Computed values

Task: estimate the r²SCAN+rVV10 result for the reaction CH3* → CH2* + H* (decomposition of an adsorbed fragment; the group's H moves to a surface Si atom that is bonded to its site, and its C atom bonds to a surface Si atom that is bonded to its site) at neighbouring atoms of two dimers in one row (Si-CH3 and Si-H) on Si(001)-2×1, otherwise clean (2.36 nm² surface cell) (remark: a state with two lone dangling bonds may have a lower, spin-polarized form).
Answer: d(H–Si) of the new bond in the product 1.50 Å and d(C–Si) of the new bond in the product 1.89 Å